We ran r2SCAN+rVV10 on K4SrAs2 (space group R-3m) and found that its total magnetic moment per atom is 0.00 μB per atom.

When BiRuTcO6 (space group R3) is calculated with DFT-r2SCAN, the total magnetic moment per atom is 0.00 μB per atom.

We ran DFT-r2SCAN on YPt3B (space group I4mm) and found that its total magnetic moment per atom is 0.00 μB per atom.

We ran DFT-r2SCAN on LiSr2Rh (space group Fm-3m) and found that its total magnetic moment per atom is 0.00 μB per atom.

We ran DFT-r2SCAN on Cu2Te (space group C2/m) and found that its total magnetic moment per atom is 0.00 μB per atom.

When Pd2Be5B (space group R3m) is calculated with DFT-r2SCAN, the total magnetic moment per atom is 0.00 μB per atom.

When LiCu2TaSe4 (space group I-42m) is calculated with r2SCAN+rVV10, the total magnetic moment per atom is 0.00 μB per atom.

When cotunnite PbCl2 (space group Pnma) is calculated with DFT-HSE06, the total magnetic moment per atom is 0.00 μB per atom.